DFT results

wurtzite mercury sulfide | HSE06+D3(BJ) | theoretical smallest direct gap: 0.491 eV [lab value: HgS (P3121): band gap 2.0 eV (red form)]
MgGa2Te4 (space group P-42m, No. 111) | hybrid DFT (HSE06) | theoretical band gap: 1.4 eV
CdScS2 (space group R-3m), on the lattice of MgScS2 | DFT (LDA) | lowest optical phonon at the zone centre (negative if imaginary): 125.8 cm⁻¹
PtN2O2 (space group R-3m, No. 166), external pressure of 2 GPa | HSE06+D3 | theoretical band gap: 3.4 eV
Zr3Ta2Al (space group Cmmm, No. 65) | PET-MAD-S 1.6 (machine-learned potential) | volume: 20 Å³/atom
BaRhAg2 (space group R-3m, No. 166) | DFT-PBEsol | lowest optical phonon at the zone centre (negative if imaginary): 51.07 cm⁻¹
Au2AgZn (space group P4/mmm) | DFT (r2SCAN) | density of states within about 0.2 eV of the Fermi level: 0.260 states/eV per atom | mean Fermi velocity: 12.30 10⁵ m/s
KCdClBr2 (space group P2_1/m, No. 11) | r²SCAN+D3(BJ)-ATM (remark: doubtful) | hole mass (harmonic mean over directions): 2.814 m_e
Ag4AuSn (space group C2, No. 5), -3.6% strain applied along the [001] axis | DFT-PBEsol (remark: doubtful) | energy relative to the unstrained cell: 6.878 meV/atom
LT-TiPtGe | hybrid DFT (HSE06) | theoretical smallest direct gap: 2.589 eV
Ca2MgTe2S (space group Immm) | SevenNet-0 (machine-learned potential) | lowest optical phonon at the zone centre (negative if imaginary): -161.8 cm⁻¹
YSc2In3N6 (space group P3m1, No. 156) | DFT (r2SCAN) | volume: 13 Å³/atom
kesterite copper cadmium germanium selenide | hybrid DFT (HSE06) | theoretical band gap: 0.9 eV [lab value: Cu2CdGeSe4 (α, stannite type, I-42m): band gap 1.2 eV]
ZrPtS3Te (space group P3m1, No. 156), +1% isotropic strain within the (0001) plane | HSE06+D3(BJ) | theoretical smallest direct gap: 0.785 eV | energy relative to the unstrained cell: 2.178 meV/atom | mean in-plane stress, positive in tension: 1.651 GPa
Hf2Al (space group P6_3/mmc, No. 194) | rev-vdW-DF2 | lowest optical phonon at the zone centre (negative if imaginary): 76.15 cm⁻¹
Rh3Pd3Zn3InGa2 (space group Cmm2, No. 35), external pressure of 4 GPa | DFT-PBEsol | lowest optical phonon at the zone centre (negative if imaginary): 60.68 cm⁻¹